Simulation summary

When K2HfIrO6 (Fm-3m) is calculated with DFT (r2SCAN), the magnetization M is 0.00 μB per atom.
When K₃InF₄ (Pmn2₁, #31) is calculated with DFT (r2SCAN), the valence-band separation Ev1 − Ev2 is 0.00 eV.
When Sr2Ir4GaSn3 (P-4m2) is calculated with DFT (r2SCAN), the Sr 4d projected DOS at the Fermi level (states/eV per Sr atom) is 0.32, the Ir 5d projected DOS at the Fermi level (states/eV per Ir atom) is 0.41, the Ga 4s projected DOS at the Fermi level (states/eV per Ga atom) is 0.072, the Ga 4p projected DOS at the Fermi level (states/eV per Ga atom) is 0.38, the Sn 5s projected DOS at the Fermi level (states/eV per Sn atom) is 0.065 and the Sn 5p projected DOS at the Fermi level (states/eV per Sn atom) is 0.30.
We ran r²SCAN+rVV10 on the Mössbauer signal from 193Ir nuclei in Ba₆IrS₂Br₃ (C2/m, #12) and found that its iridium isomer shift referenced to metallic iridium is 3.05 mm/s.
We ran hybrid DFT (HSE06) on FrCdAuS₂ (Cmme, #67) and found that its calculated VBM–CBM gap is 2.96 eV.
When TiMn3Ir2Al2 (P-4m2) is calculated with DFT (r2SCAN), the distance between the nearest manganese and aluminum atoms is 2.58 Å, the first-neighbor distance r(Mn–Mn) is 2.58 Å, the distance between the nearest iridium and aluminum atoms is 2.61 Å and the distance between the nearest titanium and iridium atoms is 2.61 Å.
We ran DFT (r2SCAN) on LiYAsH (P4/nmm) and found that its Y 4d orbital occupancy per atom is 1.9, its As 4s orbital occupancy per atom is 1.6, its occupied As 4s band center relative to the valence band maximum is -10.10 eV, its As 4p orbital occupancy per atom is 4.3, its occupied As 4p band center relative to the valence band maximum is -1.92 eV and its H 1s orbital occupancy per atom is 1.2.
When SrMgGe (P4/nmm, #129) is calculated with DFT (r2SCAN), the EFG asymmetry (Ge) is 0.00, the Ge quadrupolar coupling constant CQ (absolute value) is 17.0 MHz and the highest-frequency Ge NQR line is 2.83 MHz.
When Pb2O3 (P21/c) is measured, the formation enthalpy is -491.7 kJ/mol (298 K). When Pb2O3 (monoclinic, P21/c) is measured, the density is 10.05 g/cm³. When Pb2O3 (R-3c) is calculated with DFT (r2SCAN), the E_hull is 77 meV atom⁻¹, the atomization energy per atom is 3.86 eV per atom, the volumetric mass density is 10.21 g/cm3 and the formation energy E_f calculated with spin–orbit coupling (SOC) is -0.912 eV per atom.
We ran DFT (r2SCAN) on SrScS₂F (P4/mmm, #123) and found that its hole effective mass in the ab plane is 0.41 m0 and its hole effective mass along the c axis is 2.4 m0.
When C₂₀H₈Cl₂N₄O₄ (P2₁/c, #14) is calculated with r²SCAN+rVV10, the conduction-band density-of-states effective mass is 8.4 m0, the NC (300 K) is 6.1e+20 cm^-3, the E_CB2 − E_CB1 is 0.00 eV, the hole mass is 12 m0, the hole DOS effective mass is 11 m0 and the effective density of states for holes at room temperature is 8.9e+20 cm^-3.
We ran r²SCAN+U on MnSc₂TiO₆ (P2₁/c, #14) and found that its average Bader charge of Mn is 1.54 e, its average Bader charge of Sc is 2.10 e, its average Bader charge of Ti is 2.37 e and its average Bader charge of O is -1.35 e.
When RbTl₂PbBr₅ (Immm, #71) is calculated with r²SCAN+rVV10, the Pb-site Vzz is 4.82 ×10²¹ V/m² and the EFG asymmetry (Pb) is 0.48.
We ran DFT (r2SCAN) on La₄PtGa₃ (Pmm2, #25) and found that its worst-axis resistivity scaling figure of merit ρ0 × λ is 41.0 ×10⁻¹⁶ Ω m².
We ran DFT (r2SCAN) on MnRhTe (F-43m) and found that its magnetization M is 1.37 μB per atom.
We ran r²SCAN+rVV10 on C₅H₁₀N₂O₂ (P2₁/c, #14) and found that its valence-band separation Ev1 − Ev2 is 0.00 eV.